First-principles data

O-site N dopant in a-InGaZnO4 (270 K/ps quench), O site, original bond lengths 1.82 Å (Ga), 2.13 Å (In), 2.18 Å (In); HSE06 (remark: a learned potential made the glass; not checked against measurements, and a related check on crystals missed; a single hole may be bound too weakly; one site in one model); transition level ε(0/+) measured down from the CBM: 0.97 eV; transition level ε(−/0) measured down from the CBM: 0.44 eV; transition level ε(0/+) measured from the VBM: 1.35 eV; transition level ε(−/0) measured from the VBM: 1.89 eV